Calculated properties

SevenNet-0 (machine-learned potential) predicts that LiNi2Si (Fm-3m) has a formation enthalpy of -0.5 eV per atom.